GGA-PBEsol predicts that ordered Sr0.5Ca0.5AuGa(11-20) (space group P-3m1) (6.8 Å thick layer) has a surface energy γ of 1.1 J/m^2.

PET-OMAD-S (machine-learned potential) gives Nb7Ir6(10-11) (space group R-3m) (4.5 Å thick layer) a surface energy γ of 2.8 J/m^2.

HSE predicts that Cd3Se2Te(010) (space group Fdd2) (19.8 Å thick layer) has a surface energy γ of 0.3 J/m^2.

r²SCAN+rVV10 predicts that VPd5(010) (space group Cmmm) (17.1 Å thick layer) (remark: doubtful: it includes the strain energy of another functional's geometry) has a surface energy γ of 1.9 J/m^2.

PET-OMAD-S (machine-learned potential) gives the (001) surface of CuIn2Sb2 (space group P21/c) (11.2 Å film) a surface energy γ of 0.5 J/m^2.

PET-OMat-S (machine-learned potential) gives CePdCd(10-10) (space group P-62m) (13.1 Å thick layer) a surface energy γ of 0.8 J/m^2.

GGA-PBEsol predicts that RuRhZnSn(110) (space group F-43m) (4.4 Å thick layer) has a surface energy γ of 1.8 J/m^2.

HISS gives CaPtP(11-20) (space group P-6m2) (10.0 Å thick layer) (remark: doubtful: it includes the strain energy of another functional's geometry) a surface energy γ of 1.2 J/m^2.

HSE12 gives Y4ScCu5(110) (space group P4/mmm) (4.8 Å thick layer) (remark: doubtful: it includes the strain energy of another functional's geometry) a surface energy γ of 1.1 J/m^2.

DFT-LDA gives the (10-10) surface of CaCuIn (space group P-62m) (12.7 Å film) (remark: doubtful: it includes the strain energy of another functional's geometry) a surface energy γ of 1.0 J/m^2.

HSE predicts that the (001) surface of La2PtPd2 (space group Immm) (4.0 Å film) (remark: doubtful: it includes the strain energy of another functional's geometry) has a surface energy γ of 1.5 J/m^2.

DFT-LDA gives Mg3IrCu2(10-10) (space group P-3m1) (7.6 Å thick layer) (remark: doubtful: it includes the strain energy of another functional's geometry) a surface energy γ of 1.5 J/m^2.

r²SCAN gives Pd6CuAs(100) (space group I4/mmm) (6.1 Å thick layer) a surface energy γ of 1.4 J/m^2.

r²SCAN gives Ag3Sn(100) (space group Imm2) (4.7 Å thick layer) a surface energy γ of 0.7 J/m^2.

GGA-PBEsol predicts that the (100) surface of Sc2Si3 (space group Fdd2) (9.0 Å film) has a surface energy γ of 1.3 J/m^2.

HSE gives HfTiAuCu(110) (space group P4mm) (6.9 Å thick layer) (remark: doubtful: it includes the strain energy of another functional's geometry) a surface energy γ of 1.8 J/m^2.

HSE gives Ag2ZnF5(110) (space group Cmcm) (8.0 Å thick layer) (remark: doubtful: it includes the strain energy of another functional's geometry) a surface energy γ of 0.2 J/m^2.

vdW-DF-cx gives MgHfNiZn(110) (space group F-43m) (11.1 Å thick layer) (remark: doubtful: it includes the strain energy of another functional's geometry) a surface energy γ of 2.0 J/m^2.

SevenNet-0 (machine-learned potential) predicts that the (100) surface of AgZnPO4 (space group I-4) (10.2 Å film) has a surface energy γ of 0.5 J/m^2.

r²SCAN+SOC gives AuAg4(110) (space group I4/mmm) (8.1 Å thick layer) (remark: doubtful: it includes the strain energy of another functional's geometry) a surface energy γ of 1.1 J/m^2.

r²SCAN+SOC gives LaIr2B2C(100) (space group I4/mmm) (3.8 Å thick layer) a surface energy γ of 2.2 J/m^2.

GGA-PBEsol gives the (11-20) surface of SrMg2Pt (space group R3m) (6.9 Å film) a surface energy γ of 0.8 J/m^2.

GGA-PBEsol gives ZrCuSi2(100) (space group P4/nmm) (3.7 Å thick layer) a surface energy γ of 1.9 J/m^2.

r²SCAN predicts that Ba2HgAsBi(100) (space group Cmc21) (7.2 Å thick layer) has a surface energy γ of 0.5 J/m^2.